| compound | symmetry | case | functional | remark | result |
|---|---|---|---|---|---|
| TaCoGe | F-43m | Ru-on-Co substitution (RuCo), 1 in every 8 substituted | r2SCAN | - | lattice parameter a 5.705 Å; average nearest-neighbor distance at the 8-coordinate dopant site 2.530 Å; volume change per atom 2.203 % |
| Sc5GeSe5 | C2/m | (100) surface plane, 5.7 Å thick film | HSE06 | - | DOS near E_F (about ±0.2 eV) 0.225 states/eV per atom |
| Ti2WRu6Al3 | P-3m1 | - | PBEsol | - | DOS near E_F (about ±0.4 eV) 0.507 states/eV per atom |
| In3Ga3P2As4 | P3m1 | Cd-on-In substitution (CdIn) (next to 4 P), 1 in every 9 substituted | LDA | doubtful: it includes the strain energy of another functional's geometry | ΔE_sub 0.89 eV |